Simulation summary

## amorphous InGaZnO4, H atom (neighbours Ga at 1.58 Å (which has 3 O), Zn at 1.95 Å (3 O); nearest O at 2.72 and 2.75 Å) at an O vacancy holding one H (charge -1; as H on metal; the missing O was bonded to 2 Ga and 1 Zn; nearest metals Zn at 1.6 Å, Ga at 1.8 Å, Ga at 1.9 Å, Zn at 3.2 Å and In at 3.3 Å)
HSE06 on r2SCAN geometries results
remark: such values missed their lab check, which had only other elements; a learned potential made the glass; it may ionize in a larger cell; metals trap two of the electrons, and in HSE06 such forms are almost never as stable as charge +1
C_Q(²H): 0.082 MHz
quadrupolar asymmetry: 0.10